Simulation summary

According to r²SCAN, tetragonal Zn3AuSc4 in P4/mmm, No. 123 has a calculated band gap with SOC of 0.00 eV.
According to r²SCAN, tetragonal Al2CuPt2MnTi2 in P-4m2, No. 115 has a calculated band gap with SOC of 0.00 eV.
At the r²SCAN level, orthorhombic GaIn3IrCa in Pmma, No. 51 shows a calculated band gap with SOC of 0.00 eV.
According to HSE06, LaPd6Bi in P4/mmm has a calculated band gap with SOC of 0.00 eV.